First-principles data

- tetragonal ZnMgO2 (100) surface [#115], 4.9 Å film: HSE06 ionization potential (IP) 6.44 eV
- MoPt3Cu2 [P4/mmm]: PBEsol softest optical mode frequency at q = 0 (negative if unstable) 65.92 cm^-1
- monoclinic W2Ca2N5 (001) surface [#12], 11.4 Å film: HSE06 (remark: doubtful: it includes the strain energy of another functional's geometry) surface energy 0.75 J/m2
- Y3RhIn2Al3 [P31m], Si substituting for Al, 1 in 9: SG4 N(E) within ~0.4 eV of E_F 0.393 states/eV per atom